{"formula": "In7P6Sb", "sg": "R3m, #160", "xc": "SevenNet-l3i5 (machine-learned potential)", "remark": "without LO-TO splitting", "top zone-centre optical mode [cm-1]": 333}
{"formula": "Ag8Al", "sg": "I4/mmm, #139", "case": "under biaxial strain of +1.5% in the (110) plane", "xc": "r²SCAN", "electronic DOS in a window of about ±0.2 eV centered on the Fermi energy [states/eV per atom]": 0.268, "total energy per atom referenced to zero strain [meV/atom]": 2.107, "mean in-plane normal stress in the tension-positive convention [GPa]": 1.319}
{"formula": "Cd2Mg2SSe3", "sg": "P3m1, #156", "xc": "PET-OMat-S+D3(BJ) (machine-learned potential)", "E_form [eV/atom]": -0.9}
{"formula": "ordered MgSe0.25Te0.75", "sg": "R3m, #160", "xc": "PET-OMAD-S (machine-learned potential)", "E_form [eV/atom]": -0.9}